compound; symmetry; system; functional; result
Co3NiSi8; Pm-3m, cubic; nickel 2p3/2 core state; HSE; binding energy relative to the Fermi level 851.89 eV
MgCo; Fd-3m, cubic; cobalt 2p core state, reference: CoTe2, in space group 164; r²SCAN; "binding energy relative to the Fermi level 778.08 eV; core-level shift (CLS) 0.02 eV; initial-state CLS 0.80 eV; final-state contribution to the CLS -0.78 eV"
Fe15Co; Pm-3m, cubic; iron 2p core state, reference: LaFePO, in space group 129; r²SCAN; "binding energy relative to the Fermi level 706.93 eV; core-level shift (CLS) 0.13 eV; initial-state CLS -0.09 eV; final-state contribution to the CLS 0.22 eV"
WRu3; P-6m2, hexagonal; ruthenium 3d core state, reference: ruthenium, in space group 194; r²SCAN; "binding energy relative to the Fermi level 279.81 eV; core-level shift (CLS) -0.19 eV; initial-state CLS -0.19 eV; final-state contribution to the CLS 0.01 eV"
Hf3Al3C5; P63/mmc, hexagonal; aluminum 2p core state, reference: aluminium, in space group 225; r²SCAN; "binding energy relative to the Fermi level 73.12 eV; core-level shift (CLS) 0.42 eV; initial-state CLS -0.52 eV; final-state contribution to the CLS 0.94 eV"